* CdHfCl6 (R3): PBE+D3(BJ) (remark: doubtful) hole mass (harmonic mean over directions) 2.068 m_e
* Al3In3Ga2P6As2 (P1): r2SCAN+rVV10 hole mass (harmonic mean over directions) 0.314 m_e
* Cs2CdHgCl6 (Fm-3m): PW91 (remark: doubtful) hole mass (harmonic mean over directions) 0.586 m_e
* YGaO3 (R32): DFT (PBEsol) (remark: doubtful) hole mass (harmonic mean over directions) 1.990 m_e
* Y2GaAlN4 (Cm): DFT (PBEsol) hole mass (harmonic mean over directions) 3.250 m_e, highest zone-centre vibration of the computed cell 693.2 cm⁻¹
* LaSi2TaO8 (I-4m2): DFT (PBE) (remark: doubtful) hole mass (harmonic mean over directions) 1.288 m_e
* Sn9Pb3O16 (C222): DFT (PBEsol) (remark: doubtful: the gap is so narrow that the bands may be inverted) hole mass (harmonic mean over directions) 0.860 m_e
* CdMg3S3Se (R3m): WC hole mass (harmonic mean over directions) 0.573 m_e